Computed values

Si dangling bond (backed by three O) near the interface of SiO2 on Si(001) under 1.5% biaxial compression, 3.6 Å into the amorphous SiO2 from interface 2, total charge 0, reaction: Si• + H2 → Si-H + H / RPBE + transition-state theory with a kT/h prefactor (remark: one path at one site in one model; the same calculation in HSE06 missed its lab check) / decadic logarithm of the forward rate constant in 1/s, corrected for zero-point energy, at 125 °C: 7.5 / decadic logarithm of the forward rate constant in 1/s, corrected for zero-point energy, at 400 °C: 9.9
unbroken Ge-O bond near the GeO$_2$-on-Ge(001) interface, 1.4 Å into the amorphous GeO2 from interface 1, total charge 0, reaction: among the atoms of Ge-O + H2O, a step that breaks Ge-O and O-H and forms Ge-O and O-H / RPBE + transition-state theory with a kT/h prefactor (remark: one path at one site in one model; a more direct path may be much lower; more than one step, with one saddle converged; not checked against measurements) / decadic logarithm of the forward rate constant in 1/s, corrected for zero-point energy, at 125 °C: 3.9 / decadic logarithm of the forward rate constant in 1/s, corrected for zero-point energy, at 400 °C: 7.8 / log10 of the reverse-reaction rate per second with zero-point vibrational energy correction, 125 °C: 9.6 / log10 of the reverse-reaction rate per second with zero-point vibrational energy correction, 400 °C: 11.2
an As dangling bond (backed by one Al, one Ga and one In) near the interface of Al2O3 on As-terminated In0.5Ga0.5As(001), 1.1 Å into the In0.5Ga0.5As from interface 1, the upper As-terminated (001) face of In0.5Ga0.5As against Al2O3, total charge 0, reaction: among the atoms of As• + NH3, a step that breaks As-As and N-H and forms As-H and As-N / HISS + transition-state theory with a kT/h prefactor (remark: one path at one site in one model; a more direct path may be much lower; an end point may not be fully relaxed; not checked against measurements) / decadic logarithm of the forward rate constant in 1/s, corrected for zero-point energy, at 125 °C: -1.2 / decadic logarithm of the forward rate constant in 1/s, corrected for zero-point energy, at 400 °C: 4.8 / log10 of the reverse-reaction rate per second with zero-point vibrational energy correction, 125 °C: 6.7 / log10 of the reverse-reaction rate per second with zero-point vibrational energy correction, 400 °C: 9.5
intact C–O bond near the interface between SiO$_2$ and 4H-SiC(1-100), 0.4 Å into the amorphous SiO2 from interface 1, total charge 0, reaction: C-O + H2O → C-OH + H-O / r2SCAN+rVV10 + transition-state theory with a kT/h prefactor (remark: one path at one site in one model; may include a change elsewhere in the stack; the reactants have a lower arrangement; not checked against measurements) / decadic logarithm of the forward rate constant in 1/s, corrected for zero-point energy, at 125 °C: -9.7 / decadic logarithm of the forward rate constant in 1/s, corrected for zero-point energy, at 400 °C: -0.3
regular Si–O bond near the SiO$_2$/GaN interface on the polar faces, 1.3 Å into the amorphous SiO2 from interface 1, the Ga face, (0001), of GaN against SiO2, total charge 0, reaction: Si-O + NH3 → Si-NH2 + H-O / HISS + transition-state theory with a kT/h prefactor (remark: one path at one site in one model; the molecule starts bonded to another atom; not checked against measurements) / decadic logarithm of the forward rate constant in 1/s, corrected for zero-point energy, at 125 °C: -31.9 / decadic logarithm of the forward rate constant in 1/s, corrected for zero-point energy, at 400 °C: -13.4
O dangling bond (backbond to one Si) near the SiO$_2$/strained-Si$_{0.75}$Ge$_{0.25}$(110) interface, Si$_{0.75}$Ge$_{0.25}$ strained to Si, 5.7 Å into the amorphous SiO2 from interface 1, total charge 0, reaction: O-H + H′2 → O-H′ + HH′ / r2SCAN+rVV10 + transition-state theory with a kT/h prefactor (remark: one path at one site in one model; the same calculation in HSE06 missed its lab check) / decadic logarithm of the forward rate constant in 1/s, corrected for zero-point energy, at 125 °C: -20.9 / decadic logarithm of the forward rate constant in 1/s, corrected for zero-point energy, at 400 °C: -6.9 / log10 of the reverse-reaction rate per second with zero-point vibrational energy correction, 125 °C: -20.9 / log10 of the reverse-reaction rate per second with zero-point vibrational energy correction, 400 °C: -6.9
regular near-interface Zr-O bond for (100)-oriented orthorhombic Hf$_{0.5}$Zr$_{0.5}$O$_2$ on amorphous SiO$_2$, 0.6 Å into the orthorhombic Hf0.5Zr0.5O2 from interface 1, total charge 0, reaction: Zr-O + H2O → Zr-OH + H-O / HISS + transition-state theory with a kT/h prefactor (remark: one path at one site in one model; a route with other bond changes is lower; not checked against measurements) / decadic logarithm of the forward rate constant in 1/s, corrected for zero-point energy, at 125 °C: 10.6 / decadic logarithm of the forward rate constant in 1/s, corrected for zero-point energy, at 400 °C: 11.7 / log10 of the reverse-reaction rate per second with zero-point vibrational energy correction, 125 °C: 4.3 / log10 of the reverse-reaction rate per second with zero-point vibrational energy correction, 400 °C: 8.0
O-vacancy defect near the interface of an amorphous Al$_2$O$_3$ film on amorphous SiO$_2$, 0.9 Å into the amorphous SiO2 from interface 1, total charge 0, reaction: Si-Si + HF → Si-F + H-Si / r2SCAN + transition-state theory with a kT/h prefactor (remark: one path at one site in one model; not checked against measurements) / decadic logarithm of the forward rate constant in 1/s, corrected for zero-point energy, at 125 °C: -8.3 / decadic logarithm of the forward rate constant in 1/s, corrected for zero-point energy, at 400 °C: 0.6 / log10 of the reverse-reaction rate per second with zero-point vibrational energy correction, 125 °C: -9.4 / log10 of the reverse-reaction rate per second with zero-point vibrational energy correction, 400 °C: -0.1
an O dangling bond (backed by three Hf) near the interface of amorphous HfO2 on monolayer MoS2, 1.4 Å into the amorphous HfO2 from interface 2, total charge 0, reaction: O-H → bare O + H on a nearby anion / RPBE + transition-state theory with a kT/h prefactor (remark: one path at one site in one model; not checked against measurements) / decadic logarithm of the forward rate constant in 1/s, corrected for zero-point energy, at 125 °C: 10.3 / decadic logarithm of the forward rate constant in 1/s, corrected for zero-point energy, at 400 °C: 11.6 / log10 of the reverse-reaction rate per second with zero-point vibrational energy correction, 125 °C: 10.2 / log10 of the reverse-reaction rate per second with zero-point vibrational energy correction, 400 °C: 11.6